Computed values

NiZnMg2O4 [Cmmm] by DFT (LDA) (remark: not the ground state; doubtful: it includes the strain energy of another functional's geometry) => ΔH_mix relative to Mg3NiO4 (Cmmm) and Zn3NiO4 (Cmmm) -20.13 meV/atom
NiZn2MgO4 [Cmmm] by vdW-DF-cx+U+SOC (remark: doubtful: it includes the strain energy of another functional's geometry) => ΔH_mix relative to Mg3NiO4 (Cmmm) and Zn3NiO4 (Cmmm) -10.10 meV/atom